Mg2TaAlB8 (P6/mmm) by r2SCAN → bulk modulus K 194 GPa